At the r2SCAN+rVV10 level, a shorted capacitor of tetragonal (P4mm) PbTiO3 (001) between Pt(001) electrodes (13 cation planes thick, ending in PbO, fcc Pt strained to fit the film, abrupt single-domain model) (remark: not checked against measurements) shows a normalized out-of-plane polarization P/P_bulk in the middle of the film of 96 %.